With TM, we obtain for SrPtCu<sub>4</sub> (#187) a DOS within ~0.4 eV of E<sub>F</sub> of 0.290 states/eV per atom.
Calculations on a (101) slab of Zr<sub>4</sub>Ru (#87) (12.1 Å thick) with r2SCAN meta-GGA yield an E<sub>surf</sub> of 2.00 J m⁻².
Calculations on Rb substituting for Cs in CsScTl2Cl6 (R3) (1 in 4) with HISS yield a calculated max. energy gap near E<sub>F</sub> of 5.244 eV and a calculated gap between the highest occupied and lowest unoccupied levels of 5.244 eV.
Calculations on Ba<sub>2</sub>SrV<sub>2</sub>O<sub>8</sub> (#166) with MS0 (remark: doubtful: it includes the strain energy of another functional's geometry) yield a ΔH<sub>mix</sub> relative to Ba<sub>3</sub>V<sub>2</sub>O<sub>8</sub> (R-3m) and Sr<sub>3</sub>V<sub>2</sub>O<sub>8</sub> (R-3m) of 13.76 meV/atom.
With HSE06 hybrid DFT, we obtain for Ni8PtSi3 (P1) (close pair) (remark: doubtful: it includes the strain energy of another functional's geometry) an energy change ΔE on forming the pair from isolated defects of -0.298 eV.
Calculations on Ca2Pd2Au3 (C2/m) with r2SCAN meta-GGA yield a minimum interatomic distance of 2.710 Å.
Calculations on TaSe<sub>2</sub> (#187) with r²SCAN+D3(BJ) yield a formation energy from the elements of -0.93 eV per atom.
Calculations on the (010) surface of Hg2Zn3S4Se (Cm) (5.9 Å film) with DFT (PBEsol) yield an EA of 4.21 eV.
Calculations on As substituting for Al (site 3 of 3) in FeAl6 (Cmcm) (1 in 24) with DFT-LDA yield a DOS within ~0.4 eV of E<sub>F</sub> of 0.393 states/eV per atom.
With r²SCAN+SOC, we obtain for BaZn2AlSn (I4mm) a DOS within ~0.4 eV of E<sub>F</sub> of 0.322 states/eV per atom.
With HSE06 hybrid DFT, we obtain for Mg<sub>2</sub>Rh<sub>3</sub>Ge<sub>2</sub> (#166) (remark: doubtful: it includes the strain energy of another functional's geometry) a formation energy from the elements of -0.72 eV per atom.
With rev-vdW-DF2, we obtain for Lu<sub>Y</sub> (15-fold site) in Y<sub>5</sub>Sn<sub>3</sub> (#193) (site fraction 1/20) (remark: doubtful: it includes the strain energy of another functional's geometry) a substitutional energy of 0.30 eV.
With HSE06 hybrid DFT, we obtain for neutral V<sub>Ir</sub> in Y<sub>2</sub>IrNi<sub>3</sub> (#166) (24 atoms per supercell, pure elements as reference) (remark: doubtful: it includes the strain energy of another functional's geometry) an E<sub>form</sub> of 3.17 eV.
With r2SCAN meta-GGA, we obtain for Fe<sub>4</sub>PdNi<sub>7</sub> (#65) a mean atomic volume of 11.4 Å3/atom.
Calculations on a neutral Hg vacancy (site 2 of 3) in CdHg3Zn2Te6 (Pm) (24-atom cell) with HSE06 hybrid DFT (remark: doubtful: the run may have ended in a false, metastable or unconverged electronic or spin state) yield a calculated max. energy gap near E<sub>F</sub> of 0.957 eV and a calculated gap between the highest occupied and lowest unoccupied levels of 0.000 eV.
With HSEsol, we obtain for a (100) slab of Ba<sub>2</sub>SrFeO<sub>6</sub> (#87) (5.9 Å thick) (remark: doubtful: this k-mesh is coarse for a metal) an EA of 3.57 eV.
Calculations on Sn<sub>3</sub>GeSi<sub>2</sub> (#8) with r2SCAN meta-GGA yield a mean atomic volume of 27.5 Å3/atom.
With MACE-MPA-0 (machine-learned potential), we obtain for Y<sub>2</sub>ScTe<sub>2</sub> (#127) a B<sub>0</sub> of 66 GPa.
Calculations on Mg<sub>3</sub>Zn<sub>2</sub>In (#123) with PBEsol+D3 yield a DOS within ~0.2 eV of E<sub>F</sub> of 0.330 states/eV per atom.
With WC+SOC, we obtain for Sc<sub>2</sub>Al<sub>3</sub>SiGe (#8) a DOS within ~0.4 eV of E<sub>F</sub> of 0.313 states/eV per atom.
With DFT (PBEsol), we obtain for Pt<sub>Ni</sub> (11-fold site) in MnNi<sub>5</sub>P (#123) (site fraction 1/20) a DOS within ~0.4 eV of E<sub>F</sub> of 0.618 states/eV per atom, a spin polarisation of the electronic states near the Fermi level of 36.99 %, a total magnetic moment per cell of 16.84 μ_B and a maximum atom-resolved spin moment of 3.355 μ_B.
With DFT (PBEsol), we obtain for a (001) slab of CaTiF<sub>6</sub> (#225) (16.5 Å thick) an E<sub>vac</sub> − E<sub>VBM</sub> of 9.41 eV.
Calculations on KHfTe2 (R3m) with HSE06 hybrid DFT yield a DOS within ~0.4 eV of E<sub>F</sub> of 0.388 states/eV per atom.
Calculations on Si<sub>N</sub> (site 3 of 6) in ScAlN<sub>2</sub> (#6) (site fraction 1/12) with optB86b-vdW (remark: doubtful: it includes the strain energy of another functional's geometry) yield a substitutional energy of 7.90 eV.